DFT results

Compound; Symmetry; System; Functional; Remark; Result
orthorhombic Hg1 S1 Te3 Zn3(010); Amm2, orthorhombic; 17.0 Å film; r2SCAN+rVV10; -; ionization energy 5.41 eV
RuSe2; C2/m; sheet, 3 layers; LDA; -; ionization energy 5.13 eV
MnFe2F8; I-42m; (101) surface, 8.7 Å film; CHGNet 0.3.0 (machine-learned potential); not the ground state; surface energy σ 0.42 J/m2
orthorhombic In1 N1 Sc2(001); Cmcm, orthorhombic; 11.2 Å film; PET-OMAD-S (machine-learned potential); -; surface energy σ 1.07 J/m2
monoclinic Ge1 S4 Se4 Sn3; P2/m, monoclinic; phosphorus incorporated on the sulfur sublattice (P(S)) (next to 3 Sn), 1 in 8; rVV10; -; calculated highest occupied to lowest unoccupied eigenvalue gap 0.000 eV
cubic Al1 In1 Zr6; Pm-3, cubic; neutral aluminum vacancy defect (v(Al)), 32-atom cell; PBEsol+D3(BJ); -; electronic density of states near the Fermi level (within about 0.4 eV) 1.091 states/eV per atom
triclinic Bi2 Mn1 Te4; P-1, triclinic; neutral manganese vacancy defect (v(Mn)) (site 2 of 2), 28-atom cell; r2SCAN+rVV10; not the ground state; "total magnetic moment per cell 13 μB; largest on-site spin moment 4.481 μB"
tetragonal In2 N1 Ni6; P4/mmm, tetragonal; neutral hydrogen at an interstitial site (H(i)), 36-atom cell; MS-PBEl; -; electronic density of states near the Fermi level (within about 0.4 eV) 0.687 states/eV per atom